Calculated properties

Formula & Space group & System & Theory & G-modulus [GPa] & Young's modulus E [GPa] \\
\hline
GdIr2Si & No. 63 & - & r2SCAN & 70.3 & 187 \\
RhPtGe & Pnma & - & r2SCAN & 54 & 148 \\
CoGe2Sc2 & No. 12 & - & r2SCAN & 69 & 171 \\
CsPtO2 & C2/m & - & r2SCAN & 12 & 31 \\
szmikite (MnSO4·H2O) & - & - & r2SCAN+U & 21 & 55 \\
EuLiP & No. 194 & - & r2SCAN & 43 & 101 \\
HfNi3Au2 & Cc & no spin & r2SCAN & 79 & 209 \\
Na2GeTaO5F & Pc & - & r2SCAN & 86.8 & 208 \\
RuIr & P-6m2 & - & r2SCAN & 176 & 455 \\
CrV4N5 & Amm2 & - & PBE & 266.7 & 633 \\
molybdenum digermanide & No. 62 & - & r2SCAN & 124 & 301 \\
NaBr·H2O & No. 51 & - & r2SCAN+rVV10 & 9 & 25 \\